| Crystal | Symmetry | System | Method | Remark | Formation enthalpy [eV] |
|---|---|---|---|---|---|
| Cd7Se5Te2 | I-4m2 | neutral Se vacancy (site 3 of 3), 28-atom cell, from the pure elements | r2SCAN+rVV10 | doubtful: it includes the strain energy of another functional's geometry | 2.83 |
| NbTa2SbO10 | Cm, no. 8 | neutral interstitial O (O_i), 28-atom cell, from the pure elements | MACE-MPA-0+D3(BJ) (machine-learned potential) | - | 0.60 |
| IrNbTa2 | P42/mmc, no. 131 | neutral Ta antisite on the Ir site (Ta_Ir), 32-atom cell, from the pure elements | SOGGA | doubtful: it includes the strain energy of another functional's geometry | 1.70 |
| Zn2NbHf | P4/mmm, no. 123 | neutral Hf vacancy (V_Hf), 32-atom cell, from the pure elements | r2SCAN+D3(BJ)-ATM+SOC | - | 2.85 |
| HfCoF6 | Fm-3m, no. 225 | neutral interstitial Co (Co_i), 32-atom cell, from the pure elements | OFR2 | doubtful: it includes the strain energy of another functional's geometry | 3.70 |
| Ge2BiSb3Te8 | Cm, no. 8 | neutral interstitial Sb (Sb_i), 42-atom cell, from the pure elements | DFT (r2SCAN) | doubtful: it includes the strain energy of another functional's geometry | 2.52 |
| SnSiGe2 | Pmm2, no. 25 | neutral Ge vacancy (V_Ge) (site 3 of 6), 32-atom cell, from the pure elements | DFT (r2SCAN) | doubtful | 2.56 |
| GaFe5P | P4/mmm, no. 123 | neutral Ga antisite on the P site (Ga_P), 28-atom cell, from the pure elements | DFT (PBEsol) | - | 2.37 |
| In2Ga2S3Se3 | C2 | neutral In-on-Ga antisite, 30-atom cell, from the pure elements | hybrid DFT (HSE06) | doubtful: it includes the strain energy of another functional's geometry | -0.16 |
| Sr2In7Ge | P-4m2 | neutral Sr interstitial, 30-atom cell, from the pure elements | hybrid DFT (HSE06) | doubtful: it includes the strain energy of another functional's geometry | 2.85 |
| AuPd3P8 | R-3, no. 148 | neutral O interstitial defect (O_i), 24-atom cell, from the pure elements | DFT (PBEsol) | - | -0.28 |
| AgAu2PdBa6 | R3, no. 146 | neutral Au vacancy (V_Au) (next to 6 Ba and 1 Pd), 30-atom cell, from the pure elements | hybrid DFT (HSE06) | doubtful: it includes the strain energy of another functional's geometry | 1.27 |
| Sn2Pd13 | P-1, no. 2 | neutral Sn vacancy (V_Sn), 30-atom cell, Pd-rich | DFT (r2SCAN) | - | 1.44 |
| Si3C | P-3m1, no. 164 | neutral C vacancy (V_C), 32-atom cell, Si-rich | DFT (PBEsol) | - | -0.18 |
| Rb2LaBiS4 | P2/m | neutral S vacancy (next to 2 Bi and 1 La), 32-atom cell, from the pure elements | DFT (PBEsol) | - | 2.74 |
| Ir3Ni | P-6m2 | neutral Ni-on-Ir antisite (next to 9 Ir and 3 Ni), 36-atom cell, Ir-rich | DFT (PBEsol) | - | -0.27 |
| Zn2Rh4HfMg | P4/mmm, no. 123 | neutral Hf vacancy (V_Hf), 32-atom cell, from the pure elements | DFT (PBEsol) | - | 5.34 |
| Al3IrSc4 | Pmmm, no. 47 | neutral Al vacancy (V_Al) (next to 4 Al, 2 Ir and 8 Sc), 32-atom cell, from the pure elements | PET-MAD-S 1.6 (machine-learned potential) | - | 1.35 |
| Pd4Sr2GeAs3 | P-4m2, no. 115 | neutral Pd vacancy (V_Pd) (site 3 of 3), 30-atom cell, from the pure elements | DFT (PBEsol) | - | 1.44 |
| NbMo11Al4 | I-42m | neutral Mo vacancy (site 1 of 3), 32-atom cell, from the pure elements | hybrid DFT (HSE06) | doubtful: it includes the strain energy of another functional's geometry | 4.24 |
| C3Se2Cl4 | P21/m, no. 11 | neutral Cl vacancy (V_Cl) (site 3 of 3), 36-atom cell, from the pure elements | optB88-vdW | doubtful: it includes the strain energy of another functional's geometry | 2.85 |
| Sc3Te4 | Cmmm, no. 65 | neutral Te vacancy (V_Te) (4-fold site), 28-atom cell, Sc-rich | DFT (r2SCAN) | - | 1.34 |
| Au2PdLa3Mg3 | P31m, no. 157 | neutral Au vacancy (V_Au), 54-atom cell, from the pure elements | PET-OMat-S (machine-learned potential) | - | 2.24 |
| CuPd6Nb | P4/mmm, no. 123 | neutral Cu antisite on the Pd site (Cu_Pd) (next to 4 Cu and 8 Pd), 32-atom cell, from the pure elements | PET-OMat-S (machine-learned potential) | - | 0.09 |
| PdAu3In3Sn3 | P3m1 | neutral Au-on-In antisite (next to 4 Au, 3 In and 3 Sn), 30-atom cell, from the pure elements | PET-MAD-S 1.6 (machine-learned potential) | - | 0.59 |
| Al4In3P2As5 | Cm, no. 8 | neutral P antisite on the As site (P_As) (site 4 of 5), 42-atom cell, from the pure elements | r2SCAN+D4 | doubtful: it includes the strain energy of another functional's geometry | -0.10 |
| AgRb5Sb2 | R-3m, no. 166 | neutral Rb vacancy (V_Rb) (next to 8 Rb and 6 Sb), 32-atom cell, from the pure elements | SevenNet-0 (machine-learned potential) | - | 0.04 |
| rock-salt ZrN | Fm-3m | neutral N vacancy, 32-atom cell, N-rich | DFT (PBEsol) | - | 3.46 |
| NbAlCN | P3m1, no. 156 | neutral Al vacancy (V_Al), 36-atom cell, from the pure elements | DFT (r2SCAN) | - | 2.13 |
| Al6Pt4Ca | P-6m2, no. 187 | neutral Al antisite on the Ca site (Al_Ca), 66-atom cell, from the pure elements | DFT (r2SCAN) | - | 3.02 |
| Au4ScMg2Sr | R-3m, no. 166 | neutral Sr vacancy (V_Sr), 32-atom cell, from the pure elements | PET-MAD-S 1.6 (machine-learned potential) | - | 3.36 |
| Al2B4N5As | Cm, no. 8 | neutral Al vacancy (V_Al) (site 1 of 2), 24-atom cell, from the pure elements | DFT (r2SCAN) | - | 4.30 |